Simulation summary

We ran HSE06@PBE on a (111) slab of Ag$_2$O (about 8 Å thick, with S for the outermost O) and found that its theoretical direct gap E$_g$,dir is 2.133 eV.
We ran r²SCAN+rVV10 on a Ru$_{\mathrm{Os}}$ center in ThOs$_2$Si$_2$ (space group I4/mmm) (1 in 10) and found that its N(E) within ~0.4 eV of E$_F$ is 0.446 states/eV per atom.
We ran DFT-r2SCAN on P substituting for Te in a sheet of BiSbSe2Te (1 in 7) and found that its substitutional energy is 1.17 eV.
We ran DFT-PBE on a (010) slab of Zn$_2$SiO$_4$ (space group Pbam) (9.4 Å film) and found that its electron affinity is 3.64 eV.
When Bi substituting for Mo in MoNbSe4 (space group P-6m2) (1 in 4) is calculated with DFT-PBE (remark: doubtful: it includes the strain energy of another functional's geometry), the substitutional energy is 4.13 eV.
We ran revPBE on SnMoSe2S2 (space group Pm) (remark: doubtful: it includes the strain energy of another functional's geometry) and found that its energy of mixing ΔE$_{mix}$ (reference states: SnMoSe$_4$ and SnMoS$_4$, both in space group P21/m) is 2.217 meV atom⁻¹.
We ran DFT (LDA) on the (110) surface of rock-salt TiC (space group Fm-3m) (6.1 Å film) (remark: doubtful: it includes the strain energy of another functional's geometry) and found that its specific surface energy is 3.96 J/m². Experiment gives TiC (Fm-3m) a mean surface energy of 1.19 J/m² (polycrystal).
We ran r²SCAN+rVV10 on TaW3Mo2 (space group Cm) and found that its N(E) within ~0.4 eV of E$_F$ is 0.402 states/eV per atom.